FeMgP in P4/nmm, no. 129 by r2SCAN -> states at the Fermi level per eV per atom of its element (Fe 3d) 0.087, states at the Fermi level per eV per atom of its element (P 3p) 0.007
Ac(HF)(BF4)2F in P21/m by r2SCAN -> gap slope with pressure 79.7 meV/GPa, calculated gap slope with log volume -2.43 eV, calculated least direct gap slope with log volume -2.42 eV, hydrostatic bulk modulus 30.5 GPa
InV6Se8 in P-1 by r2SCAN -> energy above hull 53 meV/atom, cohesive energy 4.33 eV/atom, density 5.76 g/cm³
Cs4Sb2Zn in R-3m, no. 166 by r2SCAN+rVV10 -> mean Bader basin volume (Cs) 45.4 Å³, mean Bader basin volume (Zn) 28.1 Å³, mean Bader basin volume (Sb) 64.7 Å³
TlRu(SO4)2 in C2/m by r2SCAN -> field gradient Vzz (Tl) -6.86 ×10²¹ V/m², field gradient's asymmetry (Tl) 0.55, field gradient Vzz (Ru) -16.4 ×10²¹ V/m², field gradient's asymmetry (Ru) 0.64, quadrupole coupling size (Ru) 183 MHz, highest NQR line (Ru) 51.3 MHz
CCl2EuN2Sr in Cm, no. 8 by r2SCAN -> distance to the next valence band of its spin 0.00 eV
Cr2MgPd8 in C2/m, no. 12 by r2SCAN -> nearest neighbours (Cr–Pd) 2.67 Å, nearest neighbours (Mg–Pd) 2.72 Å
MgO6RhY2 in R3, no. 146 by r2SCAN -> electron density of states mass 7.3 m_e, effective density of conduction states at 300 K 4.9e+20 per cm³, distance to the next conduction band of its spin 2.26 eV, hole mass 3.7 m_e, hole density of states mass 3.4 m_e, effective density of valence states at 300 K 1.6e+20 per cm³
Fe4MoPt in F-43m, no. 216 by r2SCAN -> site moments (Mo) -1.40 μB, site moments (Fe) 2.59 μB, site moments (Pt) 0.15 μB
Ni2RhSb in C2/m, no. 12, 121Sb Mössbauer spectrum by r2SCAN -> isomer shift against InSb (Sb) 3.40 mm/s, quadrupole coupling (Sb) 1.96 mm/s, field gradient Vzz (Sb) -4.47 ×10²¹ V/m²
Co2Si2Th in I4/mmm, no. 139 by r2SCAN -> magnetisation 0.21 T, spin polarisation at Fermi level 13 %
As3KSn3 in Pnma, no. 62 by r2SCAN+rVV10 -> elastic constant (C44) 15.2 GPa, elastic constant (C55) 13.0 GPa, elastic constant (C66) 30.4 GPa
Al9Ni3Y2 in C2/c, no. 15 by r2SCAN -> nearest neighbours (Ni–Al) 2.47 Å, nearest neighbours (Y–Al) 2.94 Å
AsClO5Rb6 in F-43m, no. 216 by HSE06 -> calculated least direct gap 2.93 eV, calculated band gap with spin-orbit coupling 2.87 eV
Cl8Fe2Sb in C2/m, no. 12 by r2SCAN+U+rVV10 -> net moment 0.0 μB/atom
Co2Si2Zr in I4/mmm, no. 139 by r2SCAN -> elastic constant (C11) 345 GPa, elastic constant (C12) 129 GPa, elastic constant (C13) 124 GPa, elastic constant (C33) 354 GPa, elastic constant (C44) 129 GPa, elastic constant (C66) 148 GPa